| compound | symmetry | system | functional | remark | result |
|---|---|---|---|---|---|
| Ti₂ZrW₃N₆ | P4/mmm, no. 123 | lattice fixed to that of Hf₃ZrTi₂N₆ | HSE | - | near-Fermi-level density of states (DOS, window half-width ≈ 0.4 eV) 0.449 states/eV per atom |
| CeFeCoP2 | I-4m2 | - | PBEsol+SOC | - | near-Fermi-level density of states (DOS, window half-width ≈ 0.4 eV) 1.638 states/eV per atom |
| B1 VC | - | - | r²SCAN | - | near-Fermi-level density of states (DOS, window half-width ≈ 0.4 eV) 0.542 states/eV per atom; frequency of the highest optical mode at Γ in the computed cell 647.4 cm^-1 |
| CuZn₂CoMg₂ | C2/m, no. 12 | - | HISS | - | near-Fermi-level density of states (DOS, window half-width ≈ 0.4 eV) 0.310 states/eV per atom; shear modulus (VRH average) 47.42 GPa; aggregate Young's modulus Y (VRH) 122.0 GPa; frequency of the highest optical mode at Γ in the computed cell 310.1 cm^-1; alloy formation enthalpy from the R3̄m parent compounds Mg₂CoZn₃ and Mg₂CoCu₃ -40.71 meV atom⁻¹; Hill-averaged Poisson ratio 0.286 |
| NiCaOS | Cmc2₁, no. 36 | - | HSE | doubtful: it relaxed to a cell whose proportions differ from the given one's by over 8% | near-Fermi-level density of states (DOS, window half-width ≈ 0.4 eV) 0.332 states/eV per atom; frequency of the highest optical mode at Γ in the computed cell 561.2 cm^-1 |
| Ti4S5Te3 | P3m1 | - | BEEF-vdW | - | near-Fermi-level density of states (DOS, window half-width ≈ 0.4 eV) 0.548 states/eV per atom |
| Au3Sn6BiSb2 | C2/m | +1.5% uniaxial strain along [001], other dimensions held | r²SCAN | - | near-Fermi-level density of states (DOS, window half-width ≈ 0.4 eV) 0.445 states/eV per atom |
| Ga2Al3O8 | C2/m | +2% biaxial strain in the (010) plane | GGA-PBEsol | - | near-Fermi-level density of states (DOS, window half-width ≈ 0.4 eV) 0.413 states/eV per atom; strain-induced change in total energy 8.374 meV atom⁻¹; average in-plane stress (tensile positive) 6.572 GPa |